First-principles data

rev-vdW-DF2//r2SCAN+rVV10 gives NH3 adsorbed on α-quartz SiO2(10-10) with 7.6 vicinal silanols per nm² (molecularly adsorbed at 0.76 per nm²) (remark: the same calculation in r2SCAN+rVV10 missed its lab check) an adsorption energy (negative if bound) of -0.72 eV.